Calculations on In$_{4}$SbP$_{3}$ (Cm) with DFT (r2SCAN) yield a minimum optical phonon frequency ω$_{min}$ at the Γ point (imaginary modes negative) of 37.22 cm⁻¹. Calculations on BaCd$_{2}$O$_{3}$ (Immm) with AM05 yield a minimum optical phonon frequency ω$_{min}$ at the Γ point (imaginary modes negative) of -173.2 cm⁻¹.